r2SCAN gives the point defect Ga_Si (next to 6 Co, 1 Mo and 6 Si) in MoCo3Si4 (R3) (site fraction 1/16) a substitution energy of 0.59 eV.

MS-B86bl predicts that the point defect La_Sr in BaSrZnAl (R3m) (site fraction 1/7) (remark: doubtful: it includes the strain energy of another functional's geometry) has a substitution energy of 0.02 eV.

PET-OMat-S (machine-learned potential) gives the point defect Bi_Sc in rock-salt scandium monoselenide (Fm-3m) (site fraction 1/16) a substitution energy of 4.74 eV.

r2SCAN gives the point defect Bi_Sn in La5Sn3O (P6_3/mcm) (site fraction 1/12) (remark: doubtful: it includes the strain energy of another functional's geometry) a substitution energy of -0.51 eV.

r2SCAN+SOC gives Pb substituting for As (next to 3 Hf and 3 Ta) in HfTa3C2As2 (P3m1) (1 in 8) (remark: doubtful: it includes the strain energy of another functional's geometry) a substitution energy of 2.68 eV.

HSE06 predicts that the point defect Ga_In in orthorhombic yttrium indate (site fraction 1/8) has a substitution energy of -0.78 eV.

r2SCAN+D3(BJ) gives Cl substituting for F (site 1 of 5) in NaHf2VF11 (C2/m) (1 in 22) (remark: doubtful: it includes the strain energy of another functional's geometry) a substitution energy of 2.90 eV.

optB86b-vdW gives Se substituting for P (site 2 of 2) in In8N3P2As3 (Pm) (1 in 4) (remark: doubtful: it includes the strain energy of another functional's geometry) a substitution energy of -0.94 eV.

r2SCAN+rVV10 gives the point defect Cu_Fe in ordered Sr0.75Ca0.25FeO3 (P4/mmm) (site fraction 1/8) (remark: doubtful: it includes the strain energy of another functional's geometry) a substitution energy of 2.95 eV.

LDA gives the point defect Hg_Cd in double perovskite Ba2CdWO6 (site fraction 1/4) (remark: doubtful: it includes the strain energy of another functional's geometry) a substitution energy of 2.27 eV.

SevenNet-l3i5+D3(BJ) (machine-learned potential) gives Cd substituting for Sc (site 3 of 3) in Sc5AlN6 (P-3m1) (1 in 20) a substitution energy of 5.85 eV.

LDA gives the point defect Pd_Ru in Ba2RuIrGa6 (Fm-3m) (site fraction 1/4) (remark: doubtful: it includes the strain energy of another functional's geometry) a substitution energy of -0.29 eV.

PET-MAD-S 1.6 (machine-learned potential) predicts that the point defect Ta_Y (15-fold site) in Y5Si3 (P6_3/mcm) (site fraction 1/20) has a substitution energy of 2.12 eV.

vdW-DF2 predicts that the point defect Bi_Sn in Ti3Sn (Pm-3m) (site fraction 1/8) has a substitution energy of 0.76 eV.

AM05 predicts that the point defect Au_Cd (site 4 of 7) in Cd7Se2Te5 (R3m) (site fraction 1/21) (remark: doubtful: it includes the strain energy of another functional's geometry) has a substitution energy of 2.16 eV.

r2SCAN predicts that the point defect Zr_Ti (next to 4 Pt, 4 Ti and 4 Zn) in Ti3Pt2Zn (Pmma) (site fraction 1/12) (remark: doubtful: it includes the strain energy of another functional's geometry) has a substitution energy of 0.32 eV.